Calculated properties

We ran DFT-PBE on orthorhombic BiPd (No. 36) (+1% biaxial strain in the (001) plane) and found that its distance from palladium to the furthest atom in its first coordination sphere is 3.296 Å and its strain along the (001) plane normal is -1.152 %.

When monoclinic ordered PdGe0.5Si0.5 (No. 4) (-1.2% biaxial strain in the (001) plane) is calculated with DFT-PBEsol, the distance from palladium to the furthest atom in its first coordination sphere is 3.280 Å and the strain along the (001) plane normal is 2.904 %.

When orthorhombic Ce4AuPdCu2 (No. 47) is calculated with DFT-PBE, the distance from palladium to the furthest atom in its first coordination sphere is 3.243 Å.

When monoclinic MnPd (No. 12) (at 3 GPa) is calculated with DFT-PBEsol, the distance from palladium to the furthest atom in its first coordination sphere is 2.876 Å and the ΔV/V is -1.909 %.

We ran DFT (LDA) on monoclinic IrPdGeSi (No. 6) (+1.2% biaxial strain in the (100) plane) and found that its distance from palladium to the furthest atom in its first coordination sphere is 3.014 Å and its strain along the (100) plane normal is -0.842 %.

We ran DFT-PBEsol on Pt3Pd (Cmmm) (+0.5% uniaxial strain along [100]) and found that its distance from palladium to the furthest atom in its first coordination sphere is 2.783 Å and its ⟨ε⊥⟩ is -0.194 %.

We ran DFT-PBE on monoclinic PtPd2Ni3Si3 (No. 6) (-1% biaxial strain in the (001) plane) and found that its distance from palladium to the furthest atom in its first coordination sphere is 2.983 Å and its strain along the (001) plane normal is 1.318 %.

We ran DFT-PBEsol on monoclinic PdNi3Si4 (No. 6) (+1.5% biaxial strain in the (001) plane) and found that its distance from palladium to the furthest atom in its first coordination sphere is 2.770 Å and its strain along the (001) plane normal is -1.431 %.